compound  space group  system  theory  remark  ⁹¹Zr anisotropic hyperfine coupling constant b (A∥ = a + 2b) [MHz]
monoclinic ZrO2  P21/c  Se-for-O substitution (Se(O)), charge -1, spin 1/2, on the O site with 3 Zr at a mean 2.09 Å, about C1 symmetry, nucleus: Zr with 7 O at 2.06 to 2.31 Å, 5.59 Å from the atom with the most spin  r²SCAN on HSE06 geometries  hardly checked against measurements for such a metal; the orbital term is left out, and may be large; the isotropic part lacks core polarization; in a test radical the isotropic part was over 25% off the all-electron value  0.32